Computed values

We ran r2SCAN on the (121) surface plane of CdBeSi2N4 [I-4] (remark: may be polar) and found that its surface energy is 2.21 J/m2.